DFT results

According to r2SCAN meta-GGA, Sc2VPd9 (space group P4/mmm) has a net spin moment of 0.00 μB/atom.